{"compound": "indium-doped diamond (Fd-3m, 1.56% of C sites substituted, 2.8×10²¹ cm⁻³)", "system": "periodic neutral impurities, r2SCAN lattice of the undoped host, spin-orbit coupling neglected", "method": "TASK on r2SCAN geometries", "remark": "not checked against measurements; its carriers are neither clearly free nor bound; the valence band edge is ill-defined", "calculated centre of gravity of the majority-spin impurity band in the band gap above the top of the valence band [eV]": 0.59, "calculated in-gap impurity band minimum above the VBM (majority spin) [eV]": 0.38, "calculated majority-spin in-gap impurity band maximum above the valence band edge [eV]": 0.96, "filling fraction of the dopant-induced majority-spin band in the gap [%]": 98, "In-projected weight of the in-gap impurity band (majority spin) [%]": 23, "projection of the spin-up (majority) in-gap impurity band onto the atoms adjacent to In [%]": 33}
{"compound": "rhombohedral InGaZnO₄ (R3m) with Mn substituting for 11.1% of the Ga (1.4×10²¹ dopants per cm³)", "system": "crystalline, Ga and Zn in distinct layers, ordered neutral dopants, lattice constants fixed at pristine r2SCAN values, SOC neglected", "method": "TASK on r2SCAN geometries", "remark": "not checked against measurements", "calculated centre of gravity of the majority-spin impurity band in the band gap above the top of the valence band [eV]": 2.04, "calculated in-gap impurity band minimum above the VBM (majority spin) [eV]": 1.99, "calculated majority-spin in-gap impurity band maximum above the valence band edge [eV]": 2.07, "filling fraction of the dopant-induced majority-spin band in the gap [%]": 0.0, "Mn-projected weight of the in-gap impurity band (majority spin) [%]": 58, "projection of the spin-up (majority) in-gap impurity band onto the atoms adjacent to Mn [%]": 33}
{"compound": "Re-doped 2H-MoTe₂ (P63/mmc) with 2% of Mo sites substituted (2.6×10²⁰ cm⁻³)", "system": "bulk vdW solid, neutral dopant array, undoped-host lattice parameters from r2SCAN+rVV10, site point group mm2, SOC off", "method": "TASK on r2SCAN+rVV10 geometries", "remark": "not checked against measurements; another form is close in energy, and other methods may prefer it", "calculated centre of gravity of the majority-spin impurity band in the band gap above the top of the valence band [eV]": 0.58, "calculated in-gap impurity band minimum above the VBM (majority spin) [eV]": 0.56, "calculated majority-spin in-gap impurity band maximum above the valence band edge [eV]": 0.60, "filling fraction of the dopant-induced majority-spin band in the gap [%]": 100, "Re-projected weight of the in-gap impurity band (majority spin) [%]": 26, "projection of the spin-up (majority) in-gap impurity band onto the atoms adjacent to Re [%]": 10}
{"compound": "Pb-doped InP (F-43m, 6.1×10²⁰ cm⁻³, 3.12% of In sites substituted)", "system": "ordered neutral dopants, r2SCAN+rVV10 lattice parameters of the pristine host, spin-orbit coupling neglected", "method": "r2SCAN", "remark": "not checked against measurements; its carriers are neither clearly free nor bound", "calculated centre of gravity of the majority-spin impurity band in the band gap above the top of the valence band [eV]": 1.03, "calculated in-gap impurity band minimum above the VBM (majority spin) [eV]": 0.62, "calculated majority-spin in-gap impurity band maximum above the valence band edge [eV]": 1.10, "filling fraction of the dopant-induced majority-spin band in the gap [%]": 96, "Pb-projected weight of the in-gap impurity band (majority spin) [%]": 26, "projection of the spin-up (majority) in-gap impurity band onto the atoms adjacent to Pb [%]": 48}
{"compound": "Sn-doped 2H-MoS₂ (P63/mmc) with 4.17% of Mo sites substituted (7.7×10²⁰ cm⁻³)", "system": "bulk vdW solid, neutral dopant array, undoped-host lattice parameters from r2SCAN+rVV10, site point group mm2, SOC off", "method": "LAK on r2SCAN+rVV10 geometries", "remark": "not checked against measurements; another form is close in energy, and other methods may prefer it; the valence band edge is ill-defined", "calculated centre of gravity of the majority-spin impurity band in the band gap above the top of the valence band [eV]": 0.93, "calculated in-gap impurity band minimum above the VBM (majority spin) [eV]": 0.68, "calculated majority-spin in-gap impurity band maximum above the valence band edge [eV]": 1.04, "filling fraction of the dopant-induced majority-spin band in the gap [%]": 0.0, "Sn-projected weight of the in-gap impurity band (majority spin) [%]": 0.0, "projection of the spin-up (majority) in-gap impurity band onto the atoms adjacent to Sn [%]": 4}